Simulation summary

crystal, system, method, remark, result
vacuum-separated ZrO2 (-101) slab containing 8 cation layers and constructed from the monoclinic structure (space group P21/c), "double-sided H2O adsorption, 5 per side per 35 Å² cell", r²SCAN+rVV10, the same calculation in HSE06 missed its lab check; some molecules are loosely bound and turn easily; sensitive to the arrangement of H; the k-mesh can miss a band edge, ionization energy (IE) from the bulk VBM to the mean vacuum level of the two faces 6.24 eV
"cubic GaN (100) slab model (rock salt, Fm-3m, 8 cation layers, no substrate)", zero adsorbate coverage, one-shot HSE06 on r²SCAN+rVV10 orbitals and geometries, this method missed its lab check; the k-mesh can miss a band edge, ionization energy (IE) from the bulk VBM to the mean vacuum level of the two faces 5.35 eV
free-standing cubic (P-43m) HfO2(111) slab with 2 cation layers, zero adsorbate coverage, r²SCAN+rVV10, "not checked against measurements; the film left that phase as it relaxed, and what it became depends on the search; the k-mesh can miss a band edge", ionisation potential averaged over the two faces 7.19 eV; EA (average of both surfaces) 2.18 eV; theoretical electronic band gap (counting any surface states) 5.0 eV
a free-standing (100) film of 6 cation layers cut from polar orthorhombic (Pca21) Hf0.5Zr0.5O2, "polar axis c, Hf and Zr in alternate planes, 1×2 cell, bare, doped with 2 La for Hf and 1 O vacancy per 51 Å² cell, dopants in the second cation layer at the face with the lower vacuum level before doping", one-shot HSE06 on r²SCAN+rVV10 orbitals and geometries, not checked against measurements; the k-mesh can miss a band edge, ionisation energy (face with the higher vacuum level before doping) 8.36 eV; ionisation energy (face with the lower vacuum level before doping) 7.29 eV; electron affinity (face with the higher vacuum level before doping) 3.76 eV; electron affinity (face with the lower vacuum level before doping) 2.69 eV; theoretical electronic band gap (counting any surface states) 4.6 eV
"free-standing Hf0.5Zr0.5O2 slab (parent phase: polar orthorhombic Pca21, orientation: (110), cation layers: 8)", "polar c axis, alternating Hf/Zr planes, 1 × (O → NH) per 37 Å² surface cell on each side", one-shot HSE06 on r²SCAN+rVV10 orbitals and geometries, not checked against measurements; sensitive to the arrangement of H; the k-mesh can miss a band edge, ionisation potential averaged over the two faces 6.09 eV; EA (average of both surfaces) 1.19 eV; theoretical electronic band gap (counting any surface states) 4.9 eV
"substrate-free ultrathin film of anatase-type TiO2 (parent space group I41/amd, (100) orientation, 8 cation layers)", zero adsorbate coverage, one-shot HSE06 on r²SCAN+rVV10 orbitals and geometries, this method missed its lab check; the k-mesh can miss a band edge, ionization energy (IE) from the bulk VBM to the mean vacuum level of the two faces 8.10 eV
(100)-cut slab of θ-Al2O3 (C2/m) with 8 cationic layers and vacuum on both sides, "11.8 x 2.9 x 5.6 Å reference cell for hkl, uncovered surfaces", HSE06 on r²SCAN+rVV10 geometries, not checked against measurements; the k-mesh can miss a band edge, ionisation potential averaged over the two faces 7.86 eV; EA (average of both surfaces) 1.71 eV; theoretical electronic band gap (counting any surface states) 6.2 eV
"freestanding Ga2O3 membrane with (001) faces and 6 cation layers, taken from the β polymorph (C2/m)", "indexed with a = 12.2 Å, b = 3.0 Å, c = 5.8 Å, (2×1) slab, each surface with 2 adsorbed H2O per 37 Å²", one-shot HSE06 on r²SCAN+rVV10 orbitals and geometries, not checked against measurements; sensitive to the arrangement of H; the k-mesh can miss a band edge, ionisation potential averaged over the two faces 7.92 eV; EA (average of both surfaces) 3.48 eV; theoretical electronic band gap (counting any surface states) 4.4 eV
a free-standing (100) film of 6 cation layers cut from polar orthorhombic (Pca21) HfO2, "polar axis c, 1×2 cell, bare, doped with 2 Al for Hf and 1 O vacancy per 51 Å² cell, dopants in the middle layers", r²SCAN+rVV10, not checked against measurements; the doped film is only metastable; the k-mesh can miss a band edge, "IP (surface with the higher vacuum level) 7.67 eV; IE (lower-E_vac face) 7.34 eV; electron affinity (E_vac − E_C), higher-E_vac face 3.58 eV; lower-vacuum-level-side electron affinity 3.25 eV; theoretical electronic band gap (counting any surface states) 4.1 eV"
vacuum-separated Hf0.5Zr0.5O2 (-111) slab containing 6 cation layers and constructed from the monoclinic structure (space group P21/c), "Hf and Zr in alternate planes, bare, doped with 1 Ge for Hf per 44 Å² cell, dopants in the outermost cation layer", r²SCAN+rVV10, not checked against measurements; the k-mesh can miss a band edge, E_vac − E_VBM at the surface closest to the dopants 6.62 eV; energy from the valence band maximum to the vacuum level at the far face 6.84 eV; χ (dopant-side surface) 2.73 eV; electron affinity of the far surface 2.95 eV; theoretical electronic band gap (counting any surface states) 3.9 eV
vacuum-separated HfO2 (-111) slab containing 6 cation layers and constructed from the monoclinic structure (space group P21/c), "bare, doped with 1 La for Hf and 1 F for O per 44 Å² cell, dopants in the second cation layer", r²SCAN+rVV10, not checked against measurements; the k-mesh can miss a band edge, E_vac − E_VBM at the surface closest to the dopants 7.03 eV; energy from the valence band maximum to the vacuum level at the far face 6.56 eV; χ (dopant-side surface) 3.09 eV; electron affinity of the far surface 2.61 eV; theoretical electronic band gap (counting any surface states) 4.0 eV
6-cation-layer free-standing (10-10) slab of hexagonal wurtzite ZnO (P63mc), "2×1 surface unit cell, area 34 Å², NH3 adsorbed on both sides, 2 on each", r²SCAN+rVV10, the same calculation in HSE06 missed its lab check; sensitive to the arrangement of H; the k-mesh can miss a band edge, ionization energy (IE) from the bulk VBM to the mean vacuum level of the two faces 4.54 eV